* Mg3Y3PtSi2 (space group No. 157), As-on-Si substitution, substituted fraction x = 1/12: DFT-LDA electronic DOS in a window of about ±0.4 eV centered on the Fermi energy 0.394 states/eV per atom
* Ti4In2C (space group No. 141), Nb-on-Ti substitution (13-fold site), substituted fraction x = 1/16: DFT (PBEsol) electronic DOS in a window of about ±0.4 eV centered on the Fermi energy 0.739 states/eV per atom
* Bi2Te3-type diindium tritelluride, Se-on-In substitution, substituted fraction x = 1/14: r²SCAN+rVV10 electronic DOS in a window of about ±0.4 eV centered on the Fermi energy 0.232 states/eV per atom
* Mg3Pd (space group P63cm): MS-PBEl electronic DOS in a window of about ±0.4 eV centered on the Fermi energy 0.422 states/eV per atom
* rock-salt cadmium(II) oxide, N-on-O substitution, substituted fraction x = 1/16: r2SCAN meta-GGA electronic DOS in a window of about ±0.4 eV centered on the Fermi energy 0.283 states/eV per atom
* In2SnGeTe4 (space group No. 10), Bi-on-Te substitution (next to 2 Ge, 3 In and 1 Sn), 12.5% Bi doping: LDA (VWN) electronic DOS in a window of about ±0.4 eV centered on the Fermi energy 0.451 states/eV per atom
* half-Heusler MgNiSb (space group No. 216): optB88-vdW electronic DOS in a window of about ±0.4 eV centered on the Fermi energy 0.493 states/eV per atom
* CaYNi2As2 (space group No. 164), neutral Ca vacancy, 24 atoms/cell: r2SCAN meta-GGA electronic DOS in a window of about ±0.4 eV centered on the Fermi energy 0.668 states/eV per atom